| Compound | Symmetry | Case | Theory | Result |
|---|---|---|---|---|
| TiRuAl | Cmcm, No. 63 | - | r²SCAN+SOC | average DOS within approximately ±0.2 eV of the Fermi level 0.592 states/eV per atom |
| Rh2PtNiAl4 | R-3m | +1.5% shear strain between [1-100] and [0001] | DFT (r2SCAN) | average DOS within approximately ±0.2 eV of the Fermi level 0.548 states/eV per atom; strain energy E_s 0.093 meV per atom; stress in shear 0.148 GPa |
| AgPt2Ga | I4/mmm, No. 139 | - | WC | average DOS within approximately ±0.2 eV of the Fermi level 0.262 states/eV per atom; ⟨v_F⟩ 9.639 10⁵ m/s; orientationally averaged unscreened plasma frequency 6.827 eV; Drude plasma frequency for light polarized in the basal plane 6.057 eV; ħω_p,c 8.153 eV; product of resistivity and electron mean free path, averaged over directions 11.08 10⁻¹⁶ Ω m² |
| CuAlSn | F-43m, No. 216 | - | DFT-PBEsol | average DOS within approximately ±0.2 eV of the Fermi level 0.303 states/eV per atom; ⟨v_F⟩ 10.41 10⁵ m/s; shear modulus (VRH average) 32.07 GPa; Young's modulus E in the Hill approximation 85.60 GPa; stiffness matrix element C11 126.2 GPa; stiffness matrix element C12 66.29 GPa |